Task: estimate the DFT (r2SCAN) result for Nb<sub>2</sub>Rh [I4/mcm, no. 140].
Answer: DOS within ~0.2 eV of E<sub>F</sub> 0.778 states/eV per atom

Q: What does DFT (PBEsol) give for a (11-20) slab of YNi<sub>2</sub>In [R-3m, no. 166] (film 8.8 angstroms in thickness)?
A: The DOS within ~0.2 eV of E<sub>F</sub> is 0.745 states/eV per atom.

Task: estimate the BLYP result for a (101) slab of MoSi2-type Ti<sub>2</sub>Pd (film 14.7 angstroms in thickness).
Answer: DOS within ~0.2 eV of E<sub>F</sub> 0.966 states/eV per atom

Task: estimate the DFT (LDA) result for a (11-20) slab of Ni<sub>2</sub>AgCuIn<sub>2</sub> [P3m1, no. 156] (film 8.7 angstroms in thickness).
Answer: DOS within ~0.2 eV of E<sub>F</sub> 0.565 states/eV per atom

Q: What does optB88-vdW give for Rh [Fm-3m]?
A: The DOS within ~0.2 eV of E<sub>F</sub> is 1.299 states/eV per atom and the average Fermi velocity is 6.175 10⁵ m/s.

Task: estimate the hybrid DFT (HSE06) result for a (10-11) slab of FeNi<sub>6</sub> [R-3, no. 148] (film 12.3 angstroms in thickness).
Answer: DOS within ~0.2 eV of E<sub>F</sub> 0.169 states/eV per atom, spin polarization near the Fermi level 22.13 % and largest on-site spin moment 3.411 μ_B

Task: estimate the HSE12s+SOC result for a (001) slab of La<sub>2</sub>PtPd<sub>2</sub> [Immm, no. 71] (film 4.0 angstroms in thickness).
Answer: DOS within ~0.2 eV of E<sub>F</sub> 0.785 states/eV per atom

Q: What does DFT (r2SCAN) give for a (100) slab of WCo<sub>3</sub> [Pmmn, no. 59] (film 6.1 angstroms in thickness)?
A: The DOS within ~0.2 eV of E<sub>F</sub> is 0.766 states/eV per atom, the spin polarization near the Fermi level is -29.23 % and the largest on-site spin moment is 1.435 μ_B.

Task: estimate the DFT (r2SCAN) result for a (110) slab of Y<sub>4</sub>AgAl<sub>3</sub> [P4/mmm, no. 123] (film 5.0 angstroms in thickness).
Answer: DOS within ~0.2 eV of E<sub>F</sub> 0.891 states/eV per atom

Task: estimate the OFR2 result for a film, in (001) orientation, of Au<sub>2</sub>Cu (thickness ~11 Å, Ag replacing the outermost Au atoms) (remark: doubtful).
Answer: DOS within ~0.2 eV of E<sub>F</sub> 0.285 states/eV per atom

Task: estimate the WC result for the (110) surface of TiVO4 [Pmma] (4.0 Å film).
Answer: DOS within ~0.2 eV of E<sub>F</sub> 0.312 states/eV per atom, spin polarization near the Fermi level 57.96 % and largest on-site spin moment 0.887 μ_B

Q: What does r²SCAN+D3(BJ)-ATM give for Sr<sub>3</sub>In<sub>4</sub>Al<sub>2</sub> [C2/m, no. 12]?
A: The DOS within ~0.2 eV of E<sub>F</sub> is 0.370 states/eV per atom.